Simulation summary

PdTl<sub>2</sub>Br<sub>2</sub>Cl<sub>4</sub> [I4/mmm, No. 139] was studied in PBEsol (remark: without LO-TO splitting), where its top zone-centre optical mode equals 342 cm⁻¹.
Within PBEsol, Co5GeSi4 [P4/m] (remark: without LO-TO splitting) is found to have a top zone-centre optical mode of 402 cm⁻¹.
Within PBEsol, In<sub>2</sub>Al<sub>3</sub>PAs<sub>4</sub> [Cm, No. 8] (remark: without LO-TO splitting) is found to have a top zone-centre optical mode of 406 cm⁻¹.
Within PBEsol, Ba4PdAu [C2/c] (remark: without LO-TO splitting) is found to have a top zone-centre optical mode of 101 cm⁻¹.
Ca<sub>6</sub>AgGa<sub>5</sub> [Cmmm, No. 65] was studied in PBEsol (remark: without LO-TO splitting), where its top zone-centre optical mode equals 203 cm⁻¹.
Within SevenNet-l3i5 (machine-learned potential), In5N2P3 [Cm] (remark: without LO-TO splitting) is found to have a top zone-centre optical mode of 447 cm⁻¹.
CaSn2Bi2 [R-3m] was studied in PET-OMat-S (machine-learned potential) (remark: without LO-TO splitting), where its top zone-centre optical mode equals 129 cm⁻¹.
Within PBEsol, RuRh<sub>2</sub>Pt [P4mm, No. 99] (remark: without LO-TO splitting) is found to have a top zone-centre optical mode of 242 cm⁻¹.
Li2Ba2ZrS5 [C2/m] was studied in PBEsol (remark: without LO-TO splitting), where its top zone-centre optical mode equals 458 cm⁻¹.
Within PBEsol, In<sub>2</sub>AlAs<sub>3</sub> [P-3m1, No. 164] (remark: without LO-TO splitting) is found to have a top zone-centre optical mode of 228 cm⁻¹.
ZrTa<sub>2</sub>Fe<sub>3</sub> [P4/mmm, No. 123] was studied in EAM (force field) (remark: without LO-TO splitting), where its top zone-centre optical mode equals 248 cm⁻¹.
HgTeSe<sub>2</sub> [C2/m, No. 12] was studied in rVV10 (remark: without LO-TO splitting), where its top zone-centre optical mode equals 197 cm⁻¹.
Within rVV10, SnAu<sub>2</sub>F<sub>8</sub> [P-1, No. 2] (remark: without LO-TO splitting) is found to have a top zone-centre optical mode of 603 cm⁻¹.
Within PBEsol, CuIn<sub>4</sub> [P4/nbm, No. 125] (remark: without LO-TO splitting) is found to have a top zone-centre optical mode of 161 cm⁻¹.
Within PET-OMat-S (machine-learned potential), TaNb<sub>2</sub>W<sub>2</sub>Si<sub>10</sub> [Fmmm, No. 69] (remark: without LO-TO splitting) is found to have a top zone-centre optical mode of 393 cm⁻¹.
CaPdBN [P4/nmm, No. 129] was studied in PBEsol (remark: without LO-TO splitting), where its top zone-centre optical mode equals 1347 cm⁻¹.
SrMoNiP<sub>2</sub> [I-4m2, No. 119] was studied in PET-OMat-S (machine-learned potential) (remark: without LO-TO splitting), where its top zone-centre optical mode equals 396 cm⁻¹.
Within EAM (force field), Ti<sub>5</sub>Cu [Cmmm, No. 65] (remark: without LO-TO splitting) is found to have a top zone-centre optical mode of 293 cm⁻¹.
Within PBEsol, Mg<sub>2</sub>Sc<sub>3</sub>Cu [P4/mmm, No. 123] (remark: without LO-TO splitting) is found to have a top zone-centre optical mode of 259 cm⁻¹.
Within rVV10, InGeTe [R-3m, No. 166] (remark: without LO-TO splitting) is found to have a top zone-centre optical mode of 233 cm⁻¹.
Ti2PdCu2 [P4/nmm] was studied in PBEsol (remark: without LO-TO splitting), where its top zone-centre optical mode equals 309 cm⁻¹.
Sc<sub>4</sub>PdNi<sub>2</sub>Zn [R-3m, No. 166] was studied in PET-OMat-S (machine-learned potential) (remark: without LO-TO splitting), where its top zone-centre optical mode equals 240 cm⁻¹.
Within PBEsol, LaPtGa<sub>2</sub> [Cmcm, No. 63] (remark: without LO-TO splitting) is found to have a top zone-centre optical mode of 228 cm⁻¹.
MnFeGe [Pmmn, No. 59] was studied in PBEsol (remark: without LO-TO splitting), where its top zone-centre optical mode equals 309 cm⁻¹.
Sc<sub>4</sub>Pd<sub>2</sub>Al [R-3m, No. 166] was studied in PET-OMat-S (machine-learned potential) (remark: without LO-TO splitting), where its top zone-centre optical mode equals 276 cm⁻¹.
Within PBEsol, V2Co2Au [P4/mbm] (remark: without LO-TO splitting) is found to have a top zone-centre optical mode of 301 cm⁻¹.
Within PBEsol, RuRh<sub>4</sub>Pt<sub>4</sub> [I4/mmm, No. 139] (remark: without LO-TO splitting) is found to have a top zone-centre optical mode of 223 cm⁻¹.
Rb<sub>2</sub>MgClBr<sub>3</sub> [Immm, No. 71] was studied in PBEsol (remark: without LO-TO splitting), where its top zone-centre optical mode equals 266 cm⁻¹.
Within PET-MAD-S 1.6 (machine-learned potential), Ca<sub>4</sub>MgTe<sub>5</sub> [R-3m, No. 166] (remark: without LO-TO splitting) is found to have a top zone-centre optical mode of 250 cm⁻¹.
Within PBEsol, Sn3As2S6 [P-3] (remark: without LO-TO splitting) is found to have a top zone-centre optical mode of 350 cm⁻¹.
Within MACE-MPA-0 (machine-learned potential), TaNbCrRu [P4mm, No. 99] (remark: without LO-TO splitting) is found to have a top zone-centre optical mode of 244 cm⁻¹.
Within PBEsol, Mg<sub>2</sub>Zn<sub>3</sub>S<sub>4</sub>Te [R3m, No. 160] (remark: without LO-TO splitting) is found to have a top zone-centre optical mode of 392 cm⁻¹.